compound; space group; measured; functional; remark; result
Mn5Cr4O12; P-1; -; r2SCAN+U; -; bulk modulus K 177 GPa
rhombohedral Ag6RuF12 (silver ruthenium fluoride); R-3, rhombohedral; -; DFT-r2SCAN; -; m_e* 46.00 m_e
fluor-buergerite (NaFe3Al6Si6O21(BO3)3F); -; refractive index 1.735 (buergerite (tourmaline), at 589 nm, in the basal plane); r2SCAN+U shifted to the HSE06 gap; -; "n_∞ 1.68; ion-clamped dielectric constant 2.83; index of refraction n for 589 nm light 1.70; zero-frequency electronic birefringence Δn(0) 0.067; optical birefringence at 589 nm 0.076; Abbe number 39"
tetragonal Ti-Ta-Mn compound TiTa3Mn4; P4/mmm, tetragonal; -; DFT-r2SCAN; metallic, and in good metals electrons carry most of the heat; "bulk modulus divided by modulus of rigidity 2.27; longitudinal speed of sound 5.44 km/s; shear wave velocity 2.87 km/s; mean acoustic wave velocity 3.21 km/s; Θ_D 397 K; minimum lattice thermal conductivity κ_min 1.1 W/m·K"
hexagonal CaGdAgF6 (calcium gadolinium silver fluoride); P-6, hexagonal; -; DFT-r2SCAN; -; net magnetization 0.0 μB per atom
orthorhombic Hf2RhIrGe2 (hafnium rhodium iridium germanide); Pmc21, orthorhombic; -; DFT-r2SCAN; -; density of states at the Fermi level with spin-orbit coupling 0.62 per eV per atom
tetragonal Sc-Cr-Ir-Ga compound ScCrIr4Ga2; P4/mmm, tetragonal; -; DFT-r2SCAN; -; N(E_F) 0.33 per eV per atom
orthorhombic CdVO3Cl; Pnma, orthorhombic; -; DFT-r2SCAN; -; m_e* 8.40 m_e
Pt2B; Fm-3m; -; DFT-r2SCAN; -; "unscreened Drude plasma energy 8.10 eV; lowest plasmon excitation energy 15.59 eV; plasmonic FOM (−Re ε/Im ε) at 633 nm 0.13; solar absorptance of an opaque sample 32 %; daylight transmission at 10 nm thickness 24 %; mean interband ε″ (800–2500 nm) 13"
Pr2Ga; Pnma; -; DFT-r2SCAN; -; "number of electrons in occupied 5d states per Pr atom 2.2; E_F-referenced center of mass of the occupied Pr 5d partial DOS -1.41 eV; number of electrons in occupied 4s states per Ga atom 1.2; E_F-referenced center of mass of the occupied Ga 4s partial DOS -6.01 eV; number of electrons in occupied 4p states per Ga atom 2.2; E_F-referenced center of mass of the occupied Ga 4p partial DOS -1.53 eV"
CsTl2ClF2; P21/m; -; r2SCAN+rVV10; -; "nearest-neighbour bond length d(Tl–F) 2.38 Å; nearest-neighbour bond length d(Cs–F) 2.91 Å; nearest-neighbour bond length d(Tl–Cl) 2.95 Å"
MgTa5Ru6; Immm; -; DFT-r2SCAN; -; "electric field gradient (EFG) V_zz at magnesium nuclei -0.12 ×10²¹ V/m²; electric field gradient asymmetry η at the magnesium nucleus 0.20; unsigned quadrupole coupling constant (QCC) of Mg 0.579 MHz; highest NQR transition frequency for Mg 0.172 MHz"
Ge3Si; P-4m2; -; DFT-r2SCAN; -; volume per atom 22 Å3/atom
cubic Sr-Ca-Pt-Au compound SrCaPtAu; F-43m, cubic; -; DFT-r2SCAN; -; "average Bader volume per Sr atom 17.6 Å^3; average Bader volume per Ca atom 13.9 Å^3; average Bader volume per Pt atom 33.5 Å^3; average Bader volume per Au atom 31.3 Å^3"
hexagonal MgCo3Ru3P4 (magnesium cobalt ruthenium phosphide); P-6m2, hexagonal; -; DFT-r2SCAN; -; E_f -0.6 eV atom⁻¹
monoclinic MnAsO4·H2O; C2/c, monoclinic; -; r2SCAN+U; -; "electric field gradient (EFG) V_zz at manganese nuclei -0.85 ×10²¹ V/m²; electric field gradient asymmetry η at the manganese nucleus 0.43; unsigned quadrupole coupling constant (QCC) of Mn 6.81 MHz; highest NQR transition frequency for Mn 1.98 MHz; electric field gradient (EFG) V_zz at hydrogen nuclei 3.09 ×10²¹ V/m²; electric field gradient asymmetry η at the hydrogen nucleus 0.09"
orthorhombic Rb2PH; Pnma, orthorhombic; -; r2SCAN+rVV10; -; "number of electrons in occupied 4p states per Rb atom 6.0; occupied Rb 4p band center relative to the valence band maximum -11.59 eV; number of electrons in occupied 3p states per P atom 4.5; occupied P 3p band center relative to the valence band maximum -0.89 eV; number of electrons in occupied 1s states per H atom 1.1; occupied H 1s band center relative to the valence band maximum -6.62 eV"
orthorhombic Y-Sc-Al compound Y2ScAl2; Immm, orthorhombic; -; DFT-r2SCAN; -; "μ_Y 0.16 μB; μ_Sc 0.16 μB; μ_Al -0.05 μB"
rhombohedral Yb-Ag-Al compound Yb3Ag2Al7; R-3m, rhombohedral; -; DFT-r2SCAN; -; "Re ε_r at 633 nm wavelength -0.74; imaginary dielectric function ε_2(633 nm) 24"
NiRhF6; P312; -; r2SCAN+U; -; "pressure derivative of the band gap -0.4 meV/GPa; calculated band gap volume deformation potential 0.03 eV; calculated volume deformation potential of the minimum direct band gap 0.03 eV; logarithmic volume derivative of the magnetic moment 0.00; bulk modulus −V(∂P/∂V) 81.9 GPa"
CaAg3Al; P63/mmc; -; DFT-r2SCAN; -; "small-sphere absorption in water over the 400–700 nm range 25 μm²/μm³; small-sphere absorption in water over the 700–1350 nm range 3.2 μm²/μm³"
orthorhombic Y-Zn-Al compound Y2ZnAl3; Fmmm, orthorhombic; -; DFT-r2SCAN; -; N(E_F) 0.44 per eV per atom
La2Pd4CuZn3; P-4m2; -; DFT-r2SCAN; -; "number of electrons in occupied 5d states per La atom 2.2; E_F-referenced center of mass of the occupied La 5d partial DOS -2.54 eV; number of electrons in occupied 4f states per La atom 0.2; E_F-referenced center of mass of the occupied La 4f partial DOS -2.06 eV; number of electrons in occupied 4d states per Pd atom 9.4; E_F-referenced center of mass of the occupied Pd 4d partial DOS -3.23 eV"
tetragonal Sc-Al-Sn compound ScAl2Sn; I4/mmm, tetragonal; -; DFT-r2SCAN; -; "R at λ = 450 nm 65 %; R at λ = 550 nm 68 %; R at λ = 633 nm 62 %; R at λ = 650 nm 62 %"
monoclinic LaPd3P2 (lanthanum palladium phosphide); C2/m, monoclinic; -; DFT-r2SCAN; -; "mean Bader effective charge Q_B of La 1.66 e; mean Bader effective charge Q_B of Pd -0.21 e; mean Bader effective charge Q_B of P -0.52 e"
trigonal Ni-Cu-Bi compound NiCuBi2; P-3m1, trigonal; -; DFT-r2SCAN; -; "nearest-neighbour bond length d(Ni–Cu) 2.61 Å; nearest-neighbour bond length d(Ni–Bi) 2.73 Å"
Ag3Au4Ge; I4/mmm; -; DFT-r2SCAN; -; "4d-projected local density of states at the Fermi level per eV per silver atom 0.042; 5d-projected local density of states at the Fermi level per eV per gold atom 0.083; 4s-projected local density of states at the Fermi level per eV per germanium atom 0.062; 4p-projected local density of states at the Fermi level per eV per germanium atom 0.56"
rhombohedral La2CoPtO6 (lanthanum cobalt platinum oxide); R-3, rhombohedral; -; r2SCAN+U shifted to the HSE06 gap; -; "ordinary refractive index at 589 nm 2.48; n_c(589 nm) 2.40"
orthorhombic LaCoGe2 (lanthanum cobalt germanide); Cmcm, orthorhombic; -; DFT-r2SCAN; -; "nearest-neighbour bond length d(Co–Ge) 2.33 Å; nearest-neighbour bond length d(La–Ge) 3.18 Å"
monoclinic C2H8Cl5Hg2N; P21/c, monoclinic; -; r2SCAN+rVV10; -; "E_above_hull 42 meV/atom; cohesion energy 3.15 eV atom⁻¹; volumetric mass density 3.82 g/cc; energy of formation including the spin-orbit interaction -0.544 eV atom⁻¹"
RbKNaAs; P-3m1; -; r2SCAN+rVV10; -; volume per atom 33 Å3/atom
triclinic C11H8BrN3O; P-1, triclinic; -; r2SCAN+rVV10; -; "unsigned quadrupole coupling constant (QCC) of Br 551 MHz; highest NQR transition frequency for Br 276 MHz"